{"formula": "ordered Cd0.5Zn0.5SnSb2", "sg": "No. 82", "xc": "DFT (LDA)", "volume [Å³/atom]": 31.6}
{"formula": "SrAg2Se2", "sg": "No. 164", "xc": "SCAN", "energy of formation [eV/atom]": -0.98}
{"formula": "AlB2-type scandium diboride", "case": "ε_biax = +1.6% in the (0001) plane, all other strains zero", "xc": "DFT-PBEsol", "remark": "without LO-TO splitting", "top optical phonon [cm-1]": 723}
{"formula": "CaTiPt2Ga", "sg": "No. 119", "xc": "OFR2", "density of states within about 0.2 eV of the Fermi level [states/eV per atom]": 0.861}